formula & symmetry & functional & electronic DOS in a window of about ±0.4 eV centered on the Fermi energy [states/eV per atom] \\
\hline
hexagonal Al3V3N8 & P-6 & LDA & 0.169 \\